Computed values

Crystal; Space group; Theory; Shear modulus μ [GPa]; Elastic modulus (E) [GPa]
Ba3Ir2O9; R-3c, no. 167; r2SCAN; 32; 85
LiGeS2; R-3m; r2SCAN+rVV10; 41; 101
LiTa8Mo4N16; P4/mmm, no. 123; r2SCAN+rVV10; 189; 476
Se8S; P2/c, no. 13; r2SCAN+rVV10; 9; 24
Ru3IrSb9Te3; R3, no. 146; r2SCAN; 66; 163
ScTiRu2; Fm-3m, no. 225; PBEsol; 85; 224
PrNi5P2; Immm, no. 71; r2SCAN; 64; 170
PaAsSe; P4/nmm, no. 129; PBEsol; 53; 137